Calculated properties

We ran DFT-r2SCAN on Y₂CoRu₃Si₄ in P4̄m2 and found that its density of states at the Fermi level is 0.44 per eV per atom.